Calculated properties

Hf2InB [P63/mmc] was studied in r²SCAN, where its G-modulus equals 72 GPa and its modulus of elasticity in tension equals 177 GPa.
Within r2SCAN+rVV10, Nd2PdSb4 [P-4m2] is found to have a G-modulus of 30 GPa and a modulus of elasticity in tension of 79 GPa.
La4O [Pm-3m] was studied in r2SCAN+rVV10, where its G-modulus equals 25 GPa and its modulus of elasticity in tension equals 64 GPa.
Nb3Te4Se2 [C2/m] was studied in r2SCAN+rVV10, where its G-modulus equals 27 GPa and its modulus of elasticity in tension equals 65 GPa.
Pt3Se4 [R-3m] was studied in r2SCAN+rVV10, where its G-modulus equals 36 GPa and its modulus of elasticity in tension equals 91 GPa.
infinite-layer CaCuO2 was studied in r2SCAN+rVV10, where its G-modulus equals 78 GPa and its modulus of elasticity in tension equals 197 GPa.
Within r²SCAN, LiIrGa2 [Fm-3m] is found to have a G-modulus of 42.6 GPa and a modulus of elasticity in tension of 116 GPa.
Within r2SCAN+rVV10, Pt5Cd [Cmmm] is found to have a G-modulus of 69 GPa and a modulus of elasticity in tension of 190 GPa.
Sc6GeTe5 [P-62m] was studied in r²SCAN, where its G-modulus equals 42 GPa and its modulus of elasticity in tension equals 104 GPa.
PrO(NO3) [Pcca] was studied in r2SCAN+D4, where its G-modulus equals 35 GPa and its modulus of elasticity in tension equals 87 GPa.
Within r²SCAN, Cd2Sn2As3N [C2] is found to have a G-modulus of 28 GPa and a modulus of elasticity in tension of 73 GPa.
Sc3Bi2Te [C2/m] was studied in r2SCAN+rVV10, where its G-modulus equals 40 GPa and its modulus of elasticity in tension equals 99 GPa.
La18Mn8AuSb36 [C2] was studied in r²SCAN, where its G-modulus equals 30 GPa and its modulus of elasticity in tension equals 76 GPa.
Y7NbSi8O28 [P1] was studied in r²SCAN, where its G-modulus equals 63 GPa and its modulus of elasticity in tension equals 166 GPa.
Within r²SCAN, NaYI4 [P2/c] is found to have a G-modulus of 7 GPa and a modulus of elasticity in tension of 18 GPa.
Sb4SiSe4 [P-3m1] was studied in r2SCAN+rVV10, where its G-modulus equals 22 GPa and its modulus of elasticity in tension equals 54 GPa.
Within r²SCAN, TaCo4Be3 [P4/mmm] is found to have a G-modulus of 123 GPa and a modulus of elasticity in tension of 311 GPa.
SrGaP [Pnma] was studied in r²SCAN, where its G-modulus equals 16 GPa and its modulus of elasticity in tension equals 42 GPa.
Cs8Au8RuI15Br8 [P1] was studied in r2SCAN+rVV10, where its G-modulus equals 7 GPa and its modulus of elasticity in tension equals 18 GPa.
Within r²SCAN, YFeSi3 [I4mm] is found to have a G-modulus of 72 GPa and a modulus of elasticity in tension of 183 GPa.
Li3Pd [Fm-3m] was studied in r²SCAN, where its G-modulus equals 14 GPa and its modulus of elasticity in tension equals 37 GPa.
Hf5CrSb2 [I4/mcm] was studied in r²SCAN, where its G-modulus equals 65 GPa and its modulus of elasticity in tension equals 165 GPa.
Within r²SCAN, TaMnGe [P-62m] is found to have a G-modulus of 94 GPa and a modulus of elasticity in tension of 236 GPa.
Within r²SCAN, pyrite-type rhodium ditelluride is found to have a G-modulus of 56 GPa and a modulus of elasticity in tension of 141 GPa.